First-principles data

Task: estimate the PBE+D3(BJ) result for a 2D sheet of TiSSe (parallel-stacked bilayer, Se on top of Ti) (remark: doubtful).
Answer: work function φ 5.5 eV